According to r²SCAN+rVV10, BaSe4Tm2 [Pnma, no. 62] has a bulk modulus B0 of 60 GPa.
At the DFT-r2SCAN level, Ag4Y3Zn4 [Immm, no. 71] shows a modulus of rigidity (G) of 26 GPa and a Young's modulus of 71 GPa.
At the DFT-r2SCAN level, the (310) surface of Nb8Re [I4/mmm] shows a surface energy γ of 2.60 J/m².
At the DFT-r2SCAN level, the (10-11) facet of B2Ca3Pd7 [R-3m, no. 166] shows a surface energy γ of 1.35 J/m².
At the DFT-r2SCAN level, the (111) facet of AsMn3Ni12 [Im-3m, no. 229] shows a workfunction of 4.70 eV.
According to DFT-r2SCAN, InSc [I41/amd, no. 141] has an average volume per atom of 23.0 Å³ per atom.
At the r²SCAN+rVV10 level, CoSbTe [P213, no. 198] shows an average volume per atom of 20.1 Å³ per atom.
According to DD-r²SCANH with spin-orbit coupling, CdHgMg2Se4 [I-42m, no. 121] has a calculated electronic band gap of 2.32 eV.
At the a hydrogen-like model (on r²SCAN's band mass) level, the Ga_i defect in β-Ga2O3 (remark: a hydrogen-like estimate) shows a donor level below the CBM (DD-RSH-CAM) of 0.03 eV.
According to DFT-r2SCAN, AgAl2Y [Cmcm, no. 63] has an average volume per atom of 19.7 Å³ per atom.
At the DFT-r2SCAN level, CaGePt3 [P4/nmm, no. 129] shows an average volume per atom of 18.4 Å³ per atom.
According to DFT-r2SCAN, NSnZr2 [P63/mmc, no. 194] has an enthalpy of formation of -1.22 eV per atom.
At the r²SCANh level, Al32SnGe15S16 [P-4] shows an enthalpy of formation of -0.51 eV per atom.
According to DFT-HSE06, Cd2SnSiP4 [I-4] has an enthalpy of formation of -0.21 eV per atom.
According to DFT-r2SCAN, Ca3Cu4 [Immm, no. 71] has a bulk modulus B0 of 44 GPa.
According to r²SCAN0, Mg7O32PbSc16 [P-43m, no. 215] has an average volume per atom of 12.1 Å³ per atom.
At the r²SCAN+rVV10 level, the (0001) facet of BaBr8Cs6 [R-3, no. 148] shows an IP of 5.71 eV.
According to DFT-r2SCAN, LaNO2Ti [I212121, no. 24] has a calculated electronic band gap of 1.60 eV.
At the DFT-PBEsol level, Ti5Ge3 [P63/mcm] shows a bulk modulus B0 of 142 GPa.
According to DFT-HSE06, CdSiP2 [I-42d] has a calculated smallest direct band-gap energy Eg,dir of 2.02 eV, a theoretical density of 3.96 g/cc and a decomposition energy (negative if stable) of -102 meV per atom. In the lab, CdSiP2 (I-42d) shows a smallest direct gap of 2.65 eV (chalcopyrite, 293 K, thermoreflectance) and a density of 4 g/cm³ (chalcopyrite).
At the DFT-r2SCAN level, BaF48Mo8Y7 [R-3, no. 148] shows an average volume per atom of 17.7 Å³ per atom.
According to DFT-HSE06, CdCsP [P63/mmc, no. 194] has a calculated electronic band gap of 1.07 eV.
At the DFT-HSE06 level, M-type GdO4Ta shows a calculated smallest direct band-gap energy Eg,dir of 5.90 eV and a calculated E_gap with SO coupling of 5.72 eV.
At the r²SCAN+rVV10 level, the (111) facet of chalcopyrite CdP2Sn (remark: may be polar) shows a surface energy γ of 0.93 J/m².
According to DFT-r2SCAN, Mn3Sn2 [Pnma, no. 62] has an average volume per atom of 18.5 Å³ per atom.
At the r²SCAN+rVV10 level, AlCuNi6 [P4/mmm, no. 123] shows a modulus of rigidity (G) of 92 GPa and a Young's modulus of 241 GPa.
According to r²SCAN+rVV10, ThHS [I4/mmm] has an enthalpy of formation of -1.39 eV per atom.
At the DFT-r2SCAN level, the (40-1) facet of AgNSc3 [C2/c, no. 15] shows a surface energy γ of 1.65 J/m².
According to DFT-r2SCAN, Cd4HgS5 [R3m, no. 160] has an average volume per atom of 25.5 Å³ per atom.
At the DFT-r2SCAN level, Hf4N8Zr3 [C2/m, no. 12] shows a bulk modulus B0 of 243 GPa.
According to r²SCAN+rVV10, CSc3Sn [Pm-3m, no. 221] has a modulus of rigidity (G) of 90 GPa and a Young's modulus of 213 GPa.
According to r²SCANh, Cu18O36Sc17V [P-3m1, no. 164] has a calculated electronic band gap of 2.19 eV.